[DFT (LDA)] KNaSe6At2 (R3) (remark: doubtful: it includes the strain energy of another functional's geometry): formation energy from the elements = -0.2 eV atom⁻¹
[WC] BeAl2Te4 (No. 82) (remark: doubtful: it includes the strain energy of another functional's geometry): formation energy from the elements = -0.4 eV atom⁻¹